At the PET-OMat-S (machine-learned potential) level, a neutral zinc-on-niobium antisite defect (Zn_Nb) in Nb2Rh9Zn [#123] (relative to the pure elements, supercell of 48 atoms) shows a defect formation energy of 1.73 eV.
At the r²SCAN level, a neutral carbon-site vacancy (V_C) (site 8 of 8) in W3Si5C8 [#6] (relative to the pure elements, supercell of 64 atoms) shows a defect formation energy of 1.22 eV.
At the GGA-PBEsol level, a neutral Se interstitial in NaCrSe2 [P-3m1] (36-atom cell, from the pure elements) shows a defect formation energy of 1.78 eV.
At the PET-OMat-S (machine-learned potential) level, a neutral titanium-on-rhodium antisite defect (Ti_Rh) in YTi2Rh2 [#139] (relative to the pure elements, supercell of 25 atoms) shows a defect formation energy of 2.75 eV.
According to PET-OMAD-S (machine-learned potential), a neutral scandium-site vacancy (v_Sc) in ScV3B8 [#191] (relative to the pure elements, supercell of 48 atoms) has a defect formation energy of 4.36 eV.
At the r²SCAN level, a neutral Ni-on-Nb antisite in NbNi2Al [P63/mmc] (32-atom cell, from the pure elements) shows a defect formation energy of 1.98 eV.
According to MACE-MPA-0 (machine-learned potential), a neutral scandium-site vacancy (V_Sc) (site 4 of 4) in Sc7GaN8 [#12] (relative to the pure elements, supercell of 32 atoms) has a defect formation energy of 7.63 eV.
At the GGA-PBEsol level, neutral interstitial argon (Ar_i) in YRhAu2 [#123] (relative to the pure elements, supercell of 32 atoms) shows a defect formation energy of 6.96 eV.
At the PET-OMat-S (machine-learned potential) level, a neutral manganese-site vacancy (V_Mn) in Mn2FeGa [#225] (relative to the pure elements, supercell of 32 atoms) shows a defect formation energy of 1.06 eV.
At the GGA-PBEsol level, a neutral molybdenum-on-silicon antisite defect (Mo_Si) (site 3 of 3) in MoCo3Si5 [#119] (relative to the pure elements, supercell of 36 atoms) shows a defect formation energy of 1.51 eV.
According to r²SCAN, a neutral gallium-site vacancy (V_Ga) (5-fold site) in BaAu2Ga2 [#129] (relative to the pure elements, supercell of 40 atoms) has a defect formation energy of 0.84 eV.
According to HSE, a neutral calcium-on-iridium antisite defect (Ca_Ir) in CaIrCoSi2 [#119] (relative to the pure elements, supercell of 25 atoms) (remark: doubtful: it includes the strain energy of another functional's geometry) has a defect formation energy of 5.60 eV.
At the r2SCAN-L level, a neutral arsenic-site vacancy (V_As) in Y2CuZnAs2O2 [#115] (relative to the pure elements, supercell of 32 atoms) (remark: doubtful: it includes the strain energy of another functional's geometry) shows a defect formation energy of 1.40 eV.
At the HSE level, a neutral germanium-site vacancy (V_Ge) (site 7 of 11) in Ge11SiC4 [#6] (relative to the pure elements, supercell of 48 atoms) (remark: doubtful: it includes the strain energy of another functional's geometry) shows a defect formation energy of 0.54 eV.
At the mBEEF level, neutral interstitial lithium (Li_i) in CoBiAsO5 [#2] (relative to the pure elements, supercell of 32 atoms) (remark: doubtful: it includes the strain energy of another functional's geometry) shows a defect formation energy of -0.79 eV.
At the LDA level, a neutral bismuth-on-tellurium antisite defect (Bi_Te) in La4BiAs2Te [#10] (relative to the pure elements, supercell of 32 atoms) (remark: doubtful: it includes the strain energy of another functional's geometry) shows a defect formation energy of 1.25 eV.
According to HSE, a neutral Y vacancy in CaLa9Y2 [P4/mmm] (24-atom cell, from the pure elements) (remark: doubtful: it includes the strain energy of another functional's geometry) has a defect formation energy of 1.23 eV.
According to SevenNet-l3i5+D3(BJ) (machine-learned potential), a neutral N vacancy in LiCa2NSe [P4/mmm] (40-atom cell, from the pure elements) has a defect formation energy of 3.36 eV.
According to r²SCAN, a neutral Ba vacancy in NaBa2Ta3O9 [P-3m1] (30-atom cell, from the pure elements) (remark: doubtful) has a defect formation energy of 2.65 eV.
According to GGA-PBEsol, neutral interstitial fluorine (F_i) in BaCuAs [#194] (relative to the pure elements, supercell of 24 atoms) has a defect formation energy of -3.66 eV.
According to PBEsol+D3(BJ)-ATM, a neutral Rh vacancy (next to 3 Sn and 6 U) in URhSn [P-62m] (27-atom cell, from the pure elements) (remark: doubtful: it includes the strain energy of another functional's geometry) has a defect formation energy of 2.59 eV.
According to PET-OMat-S (machine-learned potential), a neutral selenium-site vacancy (V_Se) (next to 3 Sc) in ScGeSbSe4 [#160] (relative to the pure elements, supercell of 28 atoms) (remark: doubtful: it includes the strain energy of another functional's geometry) has a defect formation energy of 3.33 eV.
At the r2SCAN+rVV10 level, a neutral Pd vacancy (site 5 of 5) in MgMnPd14 [P4/mmm] (32-atom cell, from the pure elements) (remark: doubtful: it includes the strain energy of another functional's geometry) shows a defect formation energy of 1.62 eV.
At the HSE level, a neutral zirconium-site vacancy (V_Zr) (6-fold site) in Zr4AuN3 [#194] (relative to the pure elements, supercell of 48 atoms) (remark: doubtful: it includes the strain energy of another functional's geometry) shows a defect formation energy of 3.80 eV.